Crystal & Symmetry & Case & Theory & Remark & Result \\
\hline
CCTBA/clean Rh(111) & - & molecularly adsorbed at 1.01 per nm² & r2SCAN+rVV10 & partly dissociated, with a bond stretched by over 18%; at best metastable, as a reacted form is lower in r2SCAN+rVV10 & shortest Co_ads–Rh_surf bond distance 2.59 Å; maximum adsorption-induced Co–C bond length change 1.577 Å; largest change in d(Co–Co) from the free to the adsorbed molecule 0.268 Å; maximum adsorption-induced C–H bond length change 0.069 Å \\
gaseous AsEt3 & - & name: triethylarsine & binary-encounter-Bethe (BEB) theory on G0W0 levels//ωB97X-D3(BJ) & not checked against measurements & electron energy at the ionization cross section maximum 68 eV \\
ZrO2 (polar orthorhombic, No. 29) doped with Ge and Sn on 3.12% and 3.12% of the cation sites respectively & - & no applied stress, one quasirandom Zr30GeSnO64 supercell, lowest-energy route found for polarity inversion of 32 f.u., path unconstrained & r2SCAN & not checked against measurements & activation barrier for ferroelectric switching 12.7 meV per formula unit \\
tetragonal (P42/nmc) HfO2 co-doped with 6.25 at.% La and 6.25 at.% Ta (cation basis) & - & polar-phase (001) in-plane lattice, ε∥ = 0%, this phase in its lowest-energy epitaxial orientation, single quasirandom Hf28La2Ta2O64 supercell & LDA & the same calculation in r2SCAN+rVV10 missed its lab check; the tetragonal cell is distorted, and is tetragonal only on average & ΔE vs. polar Pca21 film 39.5 meV per formula unit \\
non-crystalline In–Ga–Zn oxide with [In]:[Ga]:[Zn] = 1:2:1 & - & Zn atom (bonded to 4 O; 3.44 Å from the defect) at interstitial H (charge +1; as a hydroxyl; nearest metals Ga at 2.4 Å, Zn at 2.6 Å, Ga at 2.7 Å, Ga at 3.3 Å and In at 3.4 Å) & HSE06 on r2SCAN geometries & such values missed their lab check; a learned potential made the glass & QCC C_Q for Zn-67 44.3 MHz \\
(0001) surface of β-Si3N4 bearing 6.0 NH2 and 6.0 NH per square nanometer & - & band of the antisymmetric Si-N stretch of NH bonded to two Si (3 modes per cell) at the reacting site before the step N-H* + HfI4 → N-HfI3* + HI, cell covering 1.5 square nanometres & r2SCAN+rVV10 & such values missed their lab check in r2SCAN+rVV10; less sure, as it couples to atoms that were held & min. harmonic freq. in the band 944 1/cm; harmonic wave number of the uppermost mode in the band 957 1/cm; harmonic frequency ω seen with the IR field perpendicular to the surface plane 946 1/cm; harmonic IR band position for light polarized parallel to the surface 951 1/cm \\
fully strained Al0.25Ga0.75N epilayer on GaN(0001) & - & Ga atom (bonded to 3 N at 1.93 Å; 2.0 Å from the defect's centre; 6.2 Å into the GaN from the interface at the Ga face (0001) of GaN) at an N vacancy (charge +1; 6.2 Å into the GaN from the interface at the N face (000-1) of GaN) in a stack & PBEsol ΔSCF on HSE06 geometries & atoms' shifts narrowly missed their lab check; one small model of the interface; the alloy is an ordered stand-in & ΔBE (Ga 2p, same atom, with defect minus without) 0.52 eV; Ga 2p initial-state shift referenced to the same atom without the defect 0.90 eV; Ga 2p chemical shift due to final-state effects, relative to the same atom in the defect-free system -0.38 eV \\
β-gallium oxide & C2/m & Au_Ga, octahedral Ga site, neutral charge state & r2SCAN + T-matrix & not checked against measurements & lowest resonance frequency of phonon scattering from scattering phase shifts, sharp and broad resonances alike 3.1 THz \\